| compound | symmetry | case | theory | remark | result |
|---|---|---|---|---|---|
| InAlS3 | Pm-3m | - | MS-PBEl | doubtful | near-Fermi-level density of states (DOS, window half-width ≈ 0.2 eV) 0.937 states/eV per atom |
| NbRh2Co | Ama2 | - | HSE12 | - | near-Fermi-level density of states (DOS, window half-width ≈ 0.2 eV) 0.425 states/eV per atom |
| HfNiC2 | P4/nmm | - | vdW-DF3-opt1 | - | near-Fermi-level density of states (DOS, window half-width ≈ 0.2 eV) 0.271 states/eV per atom |
| Co2PtNi | Pmmm | - | GGA-PBEsol | - | near-Fermi-level density of states (DOS, window half-width ≈ 0.2 eV) 1.120 states/eV per atom; mean Fermi speed 2.780 10⁵ m/s; spin polarisation in the vicinity of the Fermi level -70.40 %; Voigt–Reuss–Hill shear modulus 119.9 GPa; modulus of elasticity (Hill average) 308.8 GPa; largest atomic spin magnetic moment 1.737 μ_B |
| Ni3Sb | P63/mmc | at 20 GPa | HSE | - | near-Fermi-level density of states (DOS, window half-width ≈ 0.2 eV) 0.457 states/eV per atom |
| LuIrAl | P-62m | - | vdW-DF-C09 | - | near-Fermi-level density of states (DOS, window half-width ≈ 0.2 eV) 0.600 states/eV per atom |
| TaTiCo6 | Pmm2 | +2% biaxial strain in the (001) plane | r²SCAN | doubtful | near-Fermi-level density of states (DOS, window half-width ≈ 0.2 eV) 0.792 states/eV per atom; spin polarisation in the vicinity of the Fermi level -50.40 %; largest atomic spin magnetic moment 1.635 μ_B; strain energy E_s 10.09 meV per atom; mean in-plane normal stress in the tension-positive convention 6.543 GPa |
| Ga3As2Sb | P-3m1 | - | OFR2 | - | near-Fermi-level density of states (DOS, window half-width ≈ 0.2 eV) 0.407 states/eV per atom |
| IrRu4Ag | P3m1 | on the lattice of IrCo4Ag | PBEsol+SOC | - | near-Fermi-level density of states (DOS, window half-width ≈ 0.2 eV) 0.761 states/eV per atom |
| Ag3Cu4 | I4/mmm | -3% biaxial strain in the (001) plane, other dimensions held | BLYP | - | near-Fermi-level density of states (DOS, window half-width ≈ 0.2 eV) 0.277 states/eV per atom |
| HfN | P63/mmc | -0.75% uniaxial strain along [0001] | HSE | - | near-Fermi-level density of states (DOS, window half-width ≈ 0.2 eV) 0.196 states/eV per atom; strain energy E_s 1.146 meV per atom; σ_uniaxial (tensile > 0) -4.264 GPa |
| SrCaAu2Ga2 | P-3m1 | -1% uniaxial strain along [0001] | LDA | doubtful: the k-mesh, or the interpolation on it, may be too coarse | near-Fermi-level density of states (DOS, window half-width ≈ 0.2 eV) 0.573 states/eV per atom |
| Zr2VS4Se2 | P3m1 | at 4 GPa | HSE06+D3(BJ) | - | near-Fermi-level density of states (DOS, window half-width ≈ 0.2 eV) 0.082 states/eV per atom; spin polarisation in the vicinity of the Fermi level 29.52 %; largest atomic spin magnetic moment 1.357 μ_B |
| YCo2In | P63/mmc | - | BEEF-vdW | - | near-Fermi-level density of states (DOS, window half-width ≈ 0.2 eV) 1.121 states/eV per atom; spin polarisation in the vicinity of the Fermi level -42.25 %; largest atomic spin magnetic moment 1.108 μ_B |
| VNi2Ga | P4/mmm | - | GGA-PBEsol | - | near-Fermi-level density of states (DOS, window half-width ≈ 0.2 eV) 0.939 states/eV per atom; mean Fermi speed 3.137 10⁵ m/s; Voigt–Reuss–Hill shear modulus 75.51 GPa; modulus of elasticity (Hill average) 201.1 GPa; stiffness matrix element C11 281.5 GPa; stiffness matrix element C12 131.2 GPa |
| Pt3AgCu4 | Pmm2 | -3% uniaxial strain along [010] | r²SCAN | - | near-Fermi-level density of states (DOS, window half-width ≈ 0.2 eV) 0.446 states/eV per atom; σ_uniaxial (tensile > 0) -1.772 GPa |